Simulation summary

TaO2(ClO2) (space group P21) was studied in HSE06, where its calculated smallest valence-to-conduction band separation at the same k-point equals 3.99 eV. ZnWO2Cl4 (space group Cm, #8) was studied in optB86b-vdW, where its calculated smallest valence-to-conduction band separation at the same k-point equals 1.65 eV. Within HSE06, LiW2N4H3 (space group P3m1) is found to have a calculated smallest valence-to-conduction band separation at the same k-point of 1.75 eV. Sr2RhSbO6 (space group R-3, #148) was studied in HSE06, where its calculated smallest valence-to-conduction band separation at the same k-point equals 2.00 eV. ferroelectric LiTaO3 (space group R3c, #161) was studied in PBE0, where its calculated smallest valence-to-conduction band separation at the same k-point equals 6.21 eV and its mass density equals 7.46 g/cc. In experiments on it, the smallest direct gap is 4.9 eV (298 K) and the density is 7.45 g/cm³ (3m, single crystal). Zn2Sn2SbP3 (space group Pmm2, #25) was studied in HSE06, where its calculated smallest valence-to-conduction band separation at the same k-point equals 0.66 eV. ZnSeO3 (space group Pnma, #62) was studied in HSE06, where its calculated smallest valence-to-conduction band separation at the same k-point equals 5.40 eV. Ba2RhPaO6 (space group Fm-3m, #225) was studied in HSE06, where its calculated smallest valence-to-conduction band separation at the same k-point equals 3.86 eV. Na2CuAs (space group Cmcm) was studied in r²SCAN, where its calculated smallest valence-to-conduction band separation at the same k-point equals 0.96 eV. Within HSE06, CuScTe2 (space group R3m, #160) is found to have a calculated smallest valence-to-conduction band separation at the same k-point of 1.55 eV, a mass density of 5.67 g/cc and an energy relative to competing phases of -23 meV per atom. Cd2B2O5 (space group P-1) was studied in HSE06, where its calculated smallest valence-to-conduction band separation at the same k-point equals 4.38 eV. Within HSE06, BaFe2Se4 (space group I4/m, #87) is found to have a calculated smallest valence-to-conduction band separation at the same k-point of 2.25 eV.